Simulation summary

According to LDA (VWN), hexagonal GaTe [P63/mmc] has a mean density of states in a window of roughly ±0.2 eV centred on E$_F$ of 0.022 states/eV per atom.

At the WC level, COV$_2$ [R$\bar{3}$m] (-4.5% biaxial strain in the (0001) plane) shows a mean density of states in a window of roughly ±0.2 eV centred on E$_F$ of 0.618 states/eV per atom and an average Fermi velocity of 3.635 10⁵ m/s.

At the DFT-PBEsol level, Al$_2$PtRh [P4/mmm] shows a mean density of states in a window of roughly ±0.2 eV centred on E$_F$ of 0.403 states/eV per atom, an average Fermi velocity of 6.117 10⁵ m/s, a free-carrier plasma energy averaged over all directions of 6.411 eV, an ω$_p$ (basal plane) of 7.209 eV, a Drude plasma energy ħω_p along the c axis of 4.402 eV and a (ρλ)_avg over directions of 9.651 10⁻¹⁶ Ω m².

According to DFT-PBEsol, N$_2$Ru$_2$TiW [P4mm] has a mean density of states in a window of roughly ±0.2 eV centred on E$_F$ of 0.697 states/eV per atom.

At the DFT (LDA) level, ZrTiSi2 [Pmn21] (-0.5% biaxial strain in the (001) plane) shows a mean density of states in a window of roughly ±0.2 eV centred on E$_F$ of 0.296 states/eV per atom.

According to PBEsol+SOC, SnGeSi [C2/m] (-0.5% biaxial strain in the (001) plane) has a mean density of states in a window of roughly ±0.2 eV centred on E$_F$ of 0.098 states/eV per atom.

At the LDA (VWN) level, C15 lanthanum dialuminide shows a mean density of states in a window of roughly ±0.2 eV centred on E$_F$ of 0.648 states/eV per atom.

At the DFT-PBEsol level, C$_2$GeW [P3m1] shows a mean density of states in a window of roughly ±0.2 eV centred on E$_F$ of 0.236 states/eV per atom and an average Fermi velocity of 5.195 10⁵ m/s.

According to SCAN, AgAlCoTi [P4mm] (-3.6% biaxial strain in the (001) plane) has a mean density of states in a window of roughly ±0.2 eV centred on E$_F$ of 0.809 states/eV per atom, an average Fermi velocity of 2.787 10⁵ m/s, an E$_{strain}$ of 16.45 meV atom⁻¹ and a mean in-plane stress (negative in compression) of -5.337 GPa.

At the DFT-r2SCAN level, HfAl [P4/mmm] shows a mean density of states in a window of roughly ±0.2 eV centred on E$_F$ of 0.648 states/eV per atom, an average Fermi velocity of 5.649 10⁵ m/s, a Voigt–Reuss–Hill shear modulus of 70.72 GPa, an E$_{Hill}$ of 177.2 GPa, an elastic stiffness constant C$_{11}$ of 201.2 GPa and an elastic stiffness constant C$_{12}$ of 79.36 GPa.

According to LAK, Ag$_3$V [Pm$\bar{3}$m] (+1% uniaxial strain along [111]) has a mean density of states in a window of roughly ±0.2 eV centred on E$_F$ of 0.374 states/eV per atom, an average Fermi velocity of 4.387 10⁵ m/s, a spin polarization near E$_F$ of 2.78 % and a maximum local spin moment of 2.807 Bohr magnetons.

At the LAK level, GeIrPtSi [Pm] (+1.5% biaxial strain in the (001) plane) shows a mean density of states in a window of roughly ±0.2 eV centred on E$_F$ of 0.146 states/eV per atom.

At the revTPSS level, CdPbTe$_2$ [P$\bar{6}$m2] (remark: doubtful) shows a mean density of states in a window of roughly ±0.2 eV centred on E$_F$ of 0.338 states/eV per atom.

At the revPBE level, Co$_3$Ni$_3$Pt$_2$ [Pm] (+4.5% uniaxial strain along [010]) shows a mean density of states in a window of roughly ±0.2 eV centred on E$_F$ of 1.215 states/eV per atom, a spin polarization near E$_F$ of -72.62 % and a maximum local spin moment of 1.844 Bohr magnetons.

According to DFT (LDA), InNi$_2$Sb [P2$_1$] has a mean density of states in a window of roughly ±0.2 eV centred on E$_F$ of 0.475 states/eV per atom.

According to DFT-PBEsol, Ga$_2$KSb$_2$Y [Pmm2] (at 3 GPa) has a mean density of states in a window of roughly ±0.2 eV centred on E$_F$ of 0.344 states/eV per atom.

At the DFT-r2SCAN level, zincblende gallium bismuthide [F$\bar{4}$3m] (+1.6% uniaxial strain along [001]) (remark: doubtful: the k-mesh, or the interpolation on it, may be too coarse) shows a mean density of states in a window of roughly ±0.2 eV centred on E$_F$ of 0.068 states/eV per atom.

At the DFT-PBE level, CoFeNi [P3m1] (-3% uniaxial strain along [0001]) shows a mean density of states in a window of roughly ±0.2 eV centred on E$_F$ of 1.221 states/eV per atom, an average Fermi velocity of 2.412 10⁵ m/s, a spin polarization near E$_F$ of -70.10 % and a maximum local spin moment of 2.461 Bohr magnetons.

At the DFT-PBEsol level, beta-divanadium nitride (+1% uniaxial strain along [11-20]) shows a mean density of states in a window of roughly ±0.2 eV centred on E$_F$ of 0.557 states/eV per atom, an E$_{strain}$ of 1.161 meV atom⁻¹ and a uniaxial stress (+ tensile, − compressive) of 3.675 GPa.

At the TPSS level, Ag$_2$Sn$_2$SrZr [R3m] (-0.8% biaxial strain in the (0001) plane) shows a mean density of states in a window of roughly ±0.2 eV centred on E$_F$ of 0.210 states/eV per atom.

According to AM05, AlAsGaN [Pmm2] has a mean density of states in a window of roughly ±0.2 eV centred on E$_F$ of 0.160 states/eV per atom and an average Fermi velocity of 4.507 10⁵ m/s.

According to MS2, omega-phase titanium has a mean density of states in a window of roughly ±0.2 eV centred on E$_F$ of 0.753 states/eV per atom and an average Fermi velocity of 2.178 10⁵ m/s.

According to LAK, BaLaFe2O6 [Fm-3m] (no spin) has a mean density of states in a window of roughly ±0.2 eV centred on E$_F$ of 1.342 states/eV per atom.

At the DFT (LDA) level, GeNi$_3$Pd$_3$Si$_2$ [P$\bar{6}$] (at 16 GPa) shows a mean density of states in a window of roughly ±0.2 eV centred on E$_F$ of 0.226 states/eV per atom.

At the DFT-PBEsol level, HfNTi [Cmmm] (+2.4% uniaxial strain along [010]) shows a mean density of states in a window of roughly ±0.2 eV centred on E$_F$ of 0.473 states/eV per atom, an E$_{strain}$ of 8.996 meV atom⁻¹ and a uniaxial stress (+ tensile, − compressive) of 8.525 GPa.

According to DFT (LDA), SnCdS2 [P4mm] (on the lattice of SnZnS2) (remark: doubtful) has a mean density of states in a window of roughly ±0.2 eV centred on E$_F$ of 0.201 states/eV per atom.

According to DFT (LDA), ordered Ti$_{0.5}$Hf$_{0.5}$Si$_{0.5}$Ge$_{0.5}$ [Pmm2] (on the lattice of TiTaSiGe) has a mean density of states in a window of roughly ±0.2 eV centred on E$_F$ of 0.586 states/eV per atom.

At the DFT-PBEsol level, Co$_5$Ru [Amm2] (-1.5% biaxial strain in the (100) plane) shows a mean density of states in a window of roughly ±0.2 eV centred on E$_F$ of 1.183 states/eV per atom, a spin polarization near E$_F$ of -10.31 %, a maximum local spin moment of 1.628 Bohr magnetons and a mean in-plane stress (negative in compression) of -8.655 GPa.

At the MS2 level, Au$_2$Si$_2$Y [I4/mmm] shows a mean density of states in a window of roughly ±0.2 eV centred on E$_F$ of 0.227 states/eV per atom.

According to MS2, C$_3$Ge$_2$Si$_3$Sn$_2$ [P3m1] has a mean density of states in a window of roughly ±0.2 eV centred on E$_F$ of 0.160 states/eV per atom.

According to DFT-PBE, AlCo$_3$ [Immm] has a mean density of states in a window of roughly ±0.2 eV centred on E$_F$ of 0.974 states/eV per atom, an average Fermi velocity of 2.839 10⁵ m/s, a spin polarization near E$_F$ of -59.36 % and a maximum local spin moment of 1.604 Bohr magnetons.

At the DFT-PBE level, B$_2$FeNi [I$\bar{4}$m2] shows a mean density of states in a window of roughly ±0.2 eV centred on E$_F$ of 0.593 states/eV per atom, a spin polarization near E$_F$ of -36.74 % and a maximum local spin moment of 1.099 Bohr magnetons.